First-principles data

According to DFT-PBEsol, LiCdInSe3 (Cm) (remark: without LO-TO splitting) has a maximum zone-center phonon frequency (no LO-TO splitting) of 382 cm-1.
According to DFT-PBEsol, Ag₅Al₄ (I4/mmm) (remark: without LO-TO splitting) has a maximum zone-center phonon frequency (no LO-TO splitting) of 286 cm-1.